Simulation summary

At the HSE06 level, P₃TeO₉ [Cc] shows a computed bandgap energy of 2.19 eV.
According to HSE06, FeGaSbO₆ [C2/c] has a computed bandgap energy of 1.62 eV.
According to r2SCAN, Hf₄NiN₂ [Cmcm] has a computed bandgap energy of 0.00 eV.
According to HSE06, K4In2Si8O21 [P21/c] has a computed bandgap energy of 5.74 eV.
At the r2SCAN level, CsSi(P₂O₇)F [P2₁] shows a computed bandgap energy of 6.19 eV.
At the HSE06 level, Ca₄CeNp₃N₈ [R3̄m] shows a computed bandgap energy of 0.80 eV.
At the r2SCAN level, Zr₂Co₃Cu₄ [Fmmm] shows a computed bandgap energy of 0.00 eV.
According to HSE06, Ba₂SrCo₂O₆ [R3̄m] has a computed bandgap energy of 3.60 eV.
According to r2SCAN, MnRh₆Pd [P4/mmm] has a computed bandgap energy of 0.00 eV.
According to HSE06, ErYO2Se [P3m1] (remark: 4f levels left out) has a computed bandgap energy of 3.17 eV.
According to r2SCAN, Rh4Zn2SnSi [P4/mmm] has a computed bandgap energy of 0.00 eV.
At the HSE06 level, K₅In₃F₁₄ [P4/mnc] shows a computed bandgap energy of 7.03 eV.
At the HSE06 level, ZnAl2Te2Se2 [C2] shows a computed bandgap energy of 2.34 eV.
According to HSE06, Cu₂NiAsO₆ [C2/c] has a computed bandgap energy of 2.38 eV.
According to HSE06, Li₃RuCl₈ [C222] has a computed bandgap energy of 0.90 eV.
According to HSE06, La₂CuSe₄ [P2₁/m] has a computed bandgap energy of 0.00 eV.